First-principles data

## ZrTaW2C4 in C2/m
MACE-MPA-0 (machine-learned potential) results
remark: without LO-TO splitting
highest phonon wavenumber at q = 0 (without LO–TO splitting): 626 cm⁻¹